Sr2CaIn2As4 [C2/m, No. 12]
functional: DFT-PBEsol
min. internuclear distance: 2.602 Å

Pd2TeSe6 [P-31m, No. 162]
functional: DFT (r2SCAN)
V/N: 22.0 Å³ per atom

(10-10)-oriented YCuZn surface [P-62m, No. 189], 18.3 Å thick layer
functional: vdW-DF2
remark: doubtful: it includes the strain energy of another functional's geometry
surface formation energy: 1.16 J/m²

LaIr2Al2, film with its surfaces parallel to the (100) planes, around 8 Å in thickness, indices relative to the ordered structure's axes, outermost Al exchanged for In
functional: DFT (LDA)
average DOS within approximately ±0.2 eV of the Fermi level: 0.478 states/eV per atom

(110)-oriented MgScNi surface [P4/mmm, No. 123], 4.5 Å thick layer
functional: DFT (r2SCAN)
average nearest-neighbor distance: 2.563 Å
film thickness t from the outermost nuclear positions: 2.897 Å
min. internuclear distance: 2.433 Å

α-Cu3V2O8 [P-1]
functional: DFT (r2SCAN)
average DOS within approximately ±0.4 eV of the Fermi level: 0.034 states/eV per atom
spin polarization around the Fermi energy: -23.32 %
highest spin magnetic moment among all atomic sites: 0.687 Bohr magnetons

HfTiO4 [I41md, No. 109]
functional: hybrid DFT (HSE06)
Hill shear modulus: 109.0 GPa
modulus of elasticity (Hill average): 282.0 GPa
excess enthalpy over a mechanical mixture of P42/mnm TiO2 and P42/mnm HfO2: 25.23 meV atom⁻¹
isotropic Poisson ratio (VRH): 0.294
longitudinal acoustic velocity (polycrystalline average): 7.293 km/s
transverse sound velocity vt of the polycrystalline aggregate: 3.937 km/s

(100)-oriented RbBaBr3 surface [Pmmn, No. 59], 9.8 Å thick layer
functional: vdW-DF3-opt2
remark: doubtful: it includes the strain energy of another functional's geometry
surface formation energy: 0.30 J/m²

BaGdAuSe3 [Cmcm, No. 63], neutral selenium vacancy (next to 2 Au, 2 Ba and 2 Gd), 36-atom supercell
functional: optPBE-vdW
cell spin magnetic moment: 42 Bohr magnetons
highest spin magnetic moment among all atomic sites: 6.748 Bohr magnetons

K2PtI3Br [Amm2]
functional: MACE-MPA-0+D3(BJ) (machine-learned potential)
transverse sound velocity vt of the polycrystalline aggregate: 1.280 km/s
ΘD (elastic): 124.7 K

SrLa2AlO [P2/m, No. 10], chlorine incorporated on the oxygen sublattice, on 1 of 6 sublattice sites
functional: DFT (r2SCAN)
average DOS within approximately ±0.4 eV of the Fermi level: 0.536 states/eV per atom

YTaN2 [Pnma, No. 62]
functional: DFT (r2SCAN)
V/N: 12.5 Å³ per atom

akimotoite (MgSiO3) [R-3], Sb substituting for Mg, 1 in 14
functional: r2SCAN+rVV10
substitutional energy: 9.33 eV

(11-20)-oriented Cr2GaC surface [R-3m, No. 166], 7.1 Å thick layer
functional: HSE12
remark: doubtful: it includes the strain energy of another functional's geometry
surface formation energy: 1.62 J/m²

(11-20)-oriented TiTa6Nb2 surface [P-3m1, No. 164], 9.2 Å thick layer
functional: HSEsol
calculated VBM–CBM gap: 0.00 eV

(11-20)-oriented MgBiO3 surface [R-3, No. 148], 11.1 Å thick layer
functional: DFT (LDA)
EA: 4.93 eV